DFT results

Cs₂SiS₃ (C2/m, No. 12) by r2SCAN+rVV10 → ΔHf -1.35 eV per atom
Nb₂Sn₅ (P4/mbm, No. 127) by r2SCAN+rVV10 → ΔHf 0.11 eV per atom
InHfS₂ (R3̄m, No. 166) by DFT (r2SCAN) → ΔHf -1.27 eV per atom
LiBi₂Th₄Te₃ (R3̄m, No. 166) by r2SCAN+rVV10 → ΔHf -1.03 eV per atom
rhombohedral GaF₃ by DFT (r2SCAN) → ΔHf -2.90 eV per atom; vs experiment: formation enthalpy -278 kcal/mol (single crystal, 298 K)
3R-NbSe₂ by optB86b-vdW → ΔHf -0.87 eV per atom
LiMgCl₃ (C2/m, No. 12) by r2SCAN+rVV10 → ΔHf -2.17 eV per atom
KBF₄ (I4₁/a, No. 88) by DFT (r2SCAN) → ΔHf -3.24 eV per atom; vs experiment: KBF4 (Pnma): formation enthalpy -1887 kJ/mol, or -3.26 eV/atom (single crystal, 298 K, reaction calorimetry)
PbCl2 (Fm-3m) by r2SCAN+rVV10 → ΔHf -1.43 eV per atom; vs experiment: PbCl2 (Pnma): formation enthalpy -85.9 kcal/mol (single crystal, 298 K, emf)
LiCaH₃ (R3̄c, No. 167) by DFT (r2SCAN) → ΔHf -0.57 eV per atom
Mg₂Ni₂GeSi (P4/nmm, No. 129) by DFT (r2SCAN) → ΔHf -0.36 eV per atom
Cs2SrF4 (I4/mmm) by r2SCAN+rVV10 → ΔHf -3.48 eV per atom